the gas-phase reaction Ru(dmbd)(CO)2 + SiH3NHSiH3 → RuH(N(SiH3)2)(dmbd)(CO)2, second reactant: a molecular model of an imide bridge; surface modeled: silicon nitride; dmbd: 2,3-dimethylbutadiene / PW6B95-D3(BJ)//ωB97X-D3(BJ) (remark: not checked against measurements; the new group bends back onto the metal, which a surface may not allow) / ΔH of reaction at 298 K: -8.6 kJ mol⁻¹
gas-phase reaction RuCp2 + H2 → RuCpH + CpH / ωB97M-V//PBE0-D3(BJ) (remark: not checked against measurements) / enthalpy change of the reaction at 298 K: 356.6 kJ mol⁻¹ / reaction Gibbs energy, ΔrG, at T = 298 K and p = 1 bar: 327 kJ mol⁻¹ / reaction Gibbs energy, ΔrG, at T = 500 K and p = 1 bar: 307 kJ mol⁻¹ / reaction Gibbs energy, ΔrG, at T = 700 K and p = 1 bar: 288 kJ mol⁻¹
the gas-phase reaction Pt(CH3)2(cod) → Pt(cyclo[CH2CH2CHCHCH2CHCHCH])(CH3) + CH4, cod: 1,5-cyclooctadiene / optB88-vdW//PBE0-D3(BJ) (remark: not checked against measurements) / molar reaction enthalpy at 298 K: 90.8 kJ mol⁻¹
gas-phase reaction Sc(acac)3 → Sc(CH3C(O)CHCO)(acac)2 + CH3, acac: acetylacetonate / r²SCAN-D4//PBE0-D3(BJ) (remark: not checked against measurements) / molar reaction enthalpy at 298 K: 354.3 kJ mol⁻¹
the gas-phase oxidative addition Ir(C2H4)Cp + H2O → IrH(C2H4)Cp(OH) / r²SCAN-D4//ωB97X-D3(BJ) (remark: the same calculation in ωB97M-V missed its lab check on transition metals' reaction enthalpies) / ΔH of reaction at 298 K: -95.6 kJ mol⁻¹
the gas-phase reaction Ti(C5Me5)H(OMe)2 → Ti(C5Me5)(OMe) + MeOH / r²SCAN-D4//PBE0-D3(BJ) (remark: not checked against measurements) / enthalpy change of the reaction at 298 K: 270.0 kJ mol⁻¹
the gas-phase reaction cyclo[CH(SiI3)CHCHCHCH] → cyclo[CH(SiI2)CHCHCHCH] + I / r²SCAN+rVV10//PBE0-D3(BJ) (remark: not checked against measurements) / molar reaction enthalpy at 298 K: 276.2 kJ mol⁻¹
the gas-phase reaction GaH2(OiPr) → GaH2(OH) + propene / ωB97M-V//PBE0-D3(BJ) (remark: not checked against measurements) / enthalpy change of the reaction at 298 K: 58.3 kJ mol⁻¹ / reaction Gibbs energy, ΔrG, at T = 298 K and p = 1 bar: 8 kJ mol⁻¹ / reaction Gibbs energy, ΔrG, at T = 500 K and p = 1 bar: -27 kJ mol⁻¹ / reaction Gibbs energy, ΔrG, at T = 700 K and p = 1 bar: -62 kJ mol⁻¹
gas-phase reaction WO2Br2 → WOBr2 + O / CCSD(T)//PBE0-D3(BJ) (remark: not checked against measurements; a ground state's spin is unsure) / molar reaction enthalpy at 298 K: 678.8 kJ mol⁻¹
gas-phase reaction InH3 + H2S → InH2(SH) + H2 / PBE0-D3(BJ) (remark: not checked against measurements) / enthalpy change of the reaction at 298 K: -83.8 kJ mol⁻¹ / reaction entropy ΔSr (298 K, 1 bar): -14 J/(mol K)
gas-phase reaction HF + Si(OCH3)(OSiH3)3 → CH3OH + SiF(OSiH3)3, second reactant: a molecular model of a methoxy group; surface modeled: silica / CCSD(T)//ωB97X-D3(BJ) (remark: not checked against measurements) / ΔH of reaction at 298 K: -32.5 kJ mol⁻¹
gas-phase reaction Se(NMe2)2 + NH3 → Se(NH2)(NMe2) + HNMe2 / r²SCAN-D4//PBE0-D3(BJ) (remark: not checked against measurements) / enthalpy change of the reaction at 298 K: 16.4 kJ mol⁻¹
gas-phase reaction Al(EtCp) → Al + EtCp / ωB97M(2)//PBE0-D3(BJ) (remark: not checked against measurements) / molar reaction enthalpy at 298 K: 396.4 kJ mol⁻¹
gas-phase reaction Rh(Me-amd)(CO)2 → Rh(CO)2 + Me-amd, Me-amd: N,N'-dimethylacetamidinate / RPBE//PBE0-D3(BJ) (remark: not checked against measurements) / molar reaction enthalpy at 298 K: 310.7 kJ mol⁻¹
gas-phase reaction SnH3Cl → SnH2 + HCl / CCSD(T)//PBE0-D3(BJ) (remark: not checked against measurements) / enthalpy change of the reaction at 298 K: 154.0 kJ mol⁻¹
gas-phase reaction cyclo[C(CH3)CH2CH2CHCHCH] → cyclo[C(CH2)CH2CHCHCHCH] + H2 / r²SCAN-D4//PBE0-D3(BJ) (remark: not checked against measurements) / molar reaction enthalpy at 298 K: 113.9 kJ mol⁻¹